With HSE06, we obtain for V_O near the a-ZrO2/a-Al2O3 interface (3-coordinated site (all Al) in amorphous Al2O3, 5.2 Å away from interface 1) (remark: one site in one model; a nearby site is lower; a lower state of another sort isn't counted; a lower structure may be missing; this method missed its lab check) a transition level above valence band of amorphous ZrO2 (+2/0) of 2.58 eV, a transition level below conduction band of amorphous ZrO2 (+2/0) of 2.48 eV, a transition level above valence band of amorphous Al2O3 (+2/0) of 2.45 eV and a transition level below conduction band of amorphous Al2O3 (+2/0) of 2.98 eV.